| compound | symmetry | method | result |
|---|---|---|---|
| Tl2Ge2O7 | C2/m | HSE | computed smallest valence-to-conduction band separation at the same k-point 2.30 eV |
| InAlO3 | R-3 | HSE | computed smallest valence-to-conduction band separation at the same k-point 4.61 eV; density 6.03 g/cm3; formation energy ΔEcp relative to the most competing phases 63 meV per atom |